| Compound | Space group | System | Method | Remark | Surface energy [J/m²] |
|---|---|---|---|---|---|
| (100) HfTi4MoN6 surface | C2/m | 13.6 Å thick film | HSE03 | doubtful: it includes the strain energy of another functional's geometry | 2.55 |
| (001) Ti3Nb2C4 surface | C2/m | 19.6 Å thick film | DFT-PBEsol | - | 2.64 |
| LaAu2In2 | I4/mmm | (100) surface, 4.4 Å film | MACE-MPA-0 (machine-learned potential) | - | 0.73 |
| (100) Ti4VGa3 surface | I4/mcm | 10.0 Å thick film | PET-OMat-S (machine-learned potential) | - | 2.05 |
| Hf2CuIn | I4/mmm | (100) surface, 4.4 Å film | DFT-HSE06 | doubtful: it includes the strain energy of another functional's geometry | 1.60 |
| (100) SrCa4Ag2 surface | P21/m | 7.7 Å thick film | DFT-HSE06 | doubtful: it includes the strain energy of another functional's geometry | 0.54 |
| (10-11) BaMg3 surface | P63/mmc | 8.2 Å thick film | DFT-r2SCAN | doubtful: the cell, or its vacuum, may be too small for this result | 0.42 |
| AgBiSTe | P4/nmm | (100) surface, 9.4 Å film | DFT-r2SCAN | - | 0.10 |
| (010) Bi3SbTe2 surface | C2/c | 7.0 Å thick film | DFT-HSE06 | doubtful: it includes the strain energy of another functional's geometry | 0.31 |
| Ni8Cu3 | C2/m | (100) surface, 7.5 Å film | MACE-MPA-0 (machine-learned potential) | - | 2.68 |
| (100) TiNb4 surface | C2/m | 6.7 Å thick film | WC | doubtful: it includes the strain energy of another functional's geometry | 2.59 |
| Hf3Ti2TaN6 | C2/m | (010) surface, 9.3 Å film | DFT-r2SCAN | - | 2.66 |
| ScHfIr2 | P4/mmm | (110) surface, 11.0 Å film | r²SCAN+SOC | doubtful: it includes the strain energy of another functional's geometry | 1.96 |
| (110) orthorhombic platinum monogermanide surface | - | 6.2 Å thick film | DFT-PBEsol | - | 1.41 |
| (101) Ti5AlPb2 surface | I4/mcm | 9.3 Å thick film | HISS | doubtful: it includes the strain energy of another functional's geometry | 1.64 |
| (100) Pt5Cu2Ga surface | Pbam | 5.4 Å thick film | PET-OMAD-S (machine-learned potential) | - | 1.99 |
| HfSnSe2Te2 | C2/m | (100) surface, 12.4 Å film | DFT-HSE06 | doubtful: it includes the strain energy of another functional's geometry | -0.08 |
| Cs2ThH2S4 | P-1 | (110) surface, 6.5 Å film | DFT-PBEsol | - | 0.34 |
| (100) CaPdAgSi2 surface | I-4m2 | 8.4 Å thick film | rMS-RPBEl | doubtful: it includes the strain energy of another functional's geometry | 1.03 |
| (11-20) LaPdAuIn surface | R3m | 7.1 Å thick film | r²SCAN+SOC | doubtful: it includes the strain energy of another functional's geometry | 0.99 |
| CsRbTlBi | Imm2 | (010) surface, 12.5 Å film | DFT-HSE06 | doubtful: it includes the strain energy of another functional's geometry | 0.15 |
| (001) Pd6AuIn5 surface | Immm | 6.8 Å thick film | DFT-r2SCAN | - | 0.90 |
| (100) ordered In0.2Ga0.4Al0.4P surface | I-4m2 | 7.8 Å thick film | r²SCAN+D3(BJ) | doubtful: it includes the strain energy of another functional's geometry | 1.05 |
| (11-20) MnPdS2 surface | R-3m | 9.3 Å thick film | N12 | doubtful: it includes the strain energy of another functional's geometry | 0.56 |